Calculated properties

Rb3K2TlBr6 (C2/m) by r2SCAN+rVV10 -> electric field gradient (EFG) V_zz at potassium nuclei 0.28 ×10²¹ V/m², EFG asymmetry parameter η at the K site 0.02, K NQCC (absolute value) 0.408 MHz, frequency of the uppermost K NQR line 0.204 MHz, electric field gradient (EFG) V_zz at thallium nuclei 1.35 ×10²¹ V/m², EFG asymmetry parameter η at the Tl site 0.54
Zr2Ti (Pnma) by r2SCAN -> electric field gradient (EFG) V_zz at titanium nuclei 1.48 ×10²¹ V/m², EFG asymmetry parameter η at the Ti site 0.71, Ti NQCC (absolute value) 8.86 MHz, frequency of the uppermost Ti NQR line 1.80 MHz
Pt6Cu2B (Fm-3m) by r2SCAN -> electric field gradient (EFG) V_zz at copper nuclei 0.00 ×10²¹ V/m², electric field gradient (EFG) V_zz at boron nuclei 0.00 ×10²¹ V/m²
Cu2HgMnS4 (I-42m) by r2SCAN -> electric field gradient (EFG) V_zz at copper nuclei -0.59 ×10²¹ V/m², EFG asymmetry parameter η at the Cu site 0.00, Cu NQCC (absolute value) 3.13 MHz, frequency of the uppermost Cu NQR line 1.56 MHz, electric field gradient (EFG) V_zz at manganese nuclei -2.09 ×10²¹ V/m², EFG asymmetry parameter η at the Mn site 0.00
KY(CO3)2 (C2/c) by r2SCAN -> electric field gradient (EFG) V_zz at potassium nuclei 0.84 ×10²¹ V/m², EFG asymmetry parameter η at the K site 0.35, K NQCC (absolute value) 1.23 MHz, frequency of the uppermost K NQR line 0.626 MHz, electric field gradient (EFG) V_zz at yttrium nuclei -3.82 ×10²¹ V/m², EFG asymmetry parameter η at the Y site 0.96
BeCr2Se4 (Fd-3m) by r2SCAN -> electric field gradient (EFG) V_zz at beryllium nuclei 0.013 ×10²¹ V/m², EFG asymmetry parameter η at the Be site 0.00, Be NQCC (absolute value) 0.016 MHz, frequency of the uppermost Be NQR line 0.008 MHz, electric field gradient (EFG) V_zz at chromium nuclei 0.23 ×10²¹ V/m², EFG asymmetry parameter η at the Cr site 0.53
TiNb2Sn (P42/mmc) by r2SCAN -> electric field gradient (EFG) V_zz at titanium nuclei 1.06 ×10²¹ V/m², EFG asymmetry parameter η at the Ti site 0.00, Ti NQCC (absolute value) 6.31 MHz, frequency of the uppermost Ti NQR line 1.35 MHz, electric field gradient (EFG) V_zz at niobium nuclei 5.22 ×10²¹ V/m², EFG asymmetry parameter η at the Nb site 0.26
Ca6N3I2Cl (P-3m1) by r2SCAN -> electric field gradient (EFG) V_zz at iodine nuclei 25.5 ×10²¹ V/m², EFG asymmetry parameter η at the I site 0.00, I NQCC (absolute value) 425 MHz, frequency of the uppermost I NQR line 127 MHz, electric field gradient (EFG) V_zz at chlorine nuclei 1.64 ×10²¹ V/m², EFG asymmetry parameter η at the Cl site 0.00
Mn4GaSe8 (F-43m) by r2SCAN -> electric field gradient (EFG) V_zz at manganese nuclei 0.25 ×10²¹ V/m², EFG asymmetry parameter η at the Mn site 0.00, Mn NQCC (absolute value) 2.01 MHz, frequency of the uppermost Mn NQR line 0.602 MHz, electric field gradient (EFG) V_zz at gallium nuclei 0.00 ×10²¹ V/m²
Ba3SnTeS4 (Cmcm) by r2SCAN+rVV10 -> electric field gradient (EFG) V_zz at tin nuclei 1.75 ×10²¹ V/m², EFG asymmetry parameter η at the Sn site 0.53, electric field gradient (EFG) V_zz at tellurium nuclei 1.71 ×10²¹ V/m², EFG asymmetry parameter η at the Te site 0.30
MgZr3As4 (Cmmm) by r2SCAN -> electric field gradient (EFG) V_zz at magnesium nuclei 0.25 ×10²¹ V/m², EFG asymmetry parameter η at the Mg site 0.80, Mg NQCC (absolute value) 1.19 MHz, frequency of the uppermost Mg NQR line 0.325 MHz
Y2MgAu3Zn4 (P-4m2) by r2SCAN -> electric field gradient (EFG) V_zz at yttrium nuclei 6.25 ×10²¹ V/m², EFG asymmetry parameter η at the Y site 0.44, electric field gradient (EFG) V_zz at magnesium nuclei -0.44 ×10²¹ V/m², EFG asymmetry parameter η at the Mg site 0.00, Mg NQCC (absolute value) 2.14 MHz, frequency of the uppermost Mg NQR line 0.642 MHz